Calculated properties

Tl2PbZrS4 [C2/c] by r²SCAN+rVV10 shifted to the HSE06 gap => calculated onset above band gap 0.98 eV, onset of direct absorption at 10 per μm 2.77 eV, direct absorption at 589 nm 0.00 per μm, efficiency of an ideal solar cell 0.5 μm thick by direct absorption 7.8 %
PdTeO3 [C2/m] by r²SCAN+rVV10 shifted to the HSE06 gap => calculated onset above band gap 0.91 eV, onset of direct absorption at 10 per μm 3.31 eV, direct absorption at 589 nm 0.16 per μm, efficiency of an ideal solar cell 0.5 μm thick by direct absorption 8.9 %
ZrP<sub>2</sub>Se<sub>6</sub> [P4<sub>2</sub>/m] by r²SCAN+rVV10 shifted to the HSE06 gap => calculated onset above band gap 0.20 eV, onset of direct absorption at 10 per μm 2.40 eV, direct absorption at 589 nm 5.8 per μm, efficiency of an ideal solar cell 0.5 μm thick by direct absorption 21.1 %
Fr<sub>4</sub>AgBr<sub>3</sub> [Cmmm] by r²SCAN+rVV10 shifted to the HSE06 gap => calculated onset above band gap 0.31 eV, onset of direct absorption at 10 per μm 2.66 eV, direct absorption at 589 nm 0.00 per μm, efficiency of an ideal solar cell 0.5 μm thick by direct absorption 8.6 %
Tl<sub>3</sub>PmSe<sub>3</sub> [P2<sub>1</sub>/m] by r²SCAN+rVV10 shifted to the HSE06 gap (remark: 4f levels left out) => calculated onset above band gap 0.56 eV, onset of direct absorption at 10 per μm 2.61 eV, direct absorption at 589 nm 1.8 per μm, efficiency of an ideal solar cell 0.5 μm thick by direct absorption 15.1 %
MgRu<sub>2</sub>O<sub>6</sub> [P-31m] by r²SCAN shifted to the HSE06 gap => calculated onset above band gap 0.04 eV, onset of direct absorption at 10 per μm 2.38 eV, direct absorption at 589 nm 1.9 per μm, efficiency of an ideal solar cell 0.5 μm thick by direct absorption 21.2 %
AuSe<sub>4</sub>S<sub>2</sub>Br<sub>2</sub> [P-1] by r²SCAN+rVV10 shifted to the HSE06 gap => calculated onset above band gap 0.12 eV, onset of direct absorption at 10 per μm 1.11 eV, direct absorption at 589 nm 14 per μm, efficiency of an ideal solar cell 0.5 μm thick by direct absorption 19.0 %
Rb3AmF8 [I4/mmm] by r²SCAN shifted to the HSE06 gap => calculated onset above band gap 0.68 eV, onset of direct absorption at 10 per μm 3.42 eV, direct absorption at 589 nm 0.00 per μm, efficiency of an ideal solar cell 0.5 μm thick by direct absorption 2.9 %